ScHf3Zr2 in P-62m by r2SCAN -> ρ_calc 9.21 g/cm³, energy relative to competing phases 13 meV/atom, cohesion energy 5.75 eV atom⁻¹, DOS at E_F 0.61 per eV per atom
PdGeTe4 in P2/m by r2SCAN+rVV10 -> ρ_calc 7.47 g/cm³, energy relative to competing phases 23 meV/atom, cohesion energy 3.26 eV atom⁻¹, DOS at E_F 0.42 per eV per atom